Q: What does SevenNet-l3i5 (machine-learned potential) give for monoclinic MnMg2I4Br2 (C2/m) (remark: doubtful: it includes the strain energy of another functional's geometry)?
A: The ΔE_mix vs. P-31m Mg2MnI6 and P-31m Mg2MnBr6 is 7.275 meV per atom.

Q: What does hybrid DFT (HSE06) give for Mg2MnI3Br3 (P1) (remark: doubtful: it includes the strain energy of another functional's geometry)?
A: The ΔE_mix vs. P-31m Mg2MnI6 and P-31m Mg2MnBr6 is 7.279 meV per atom.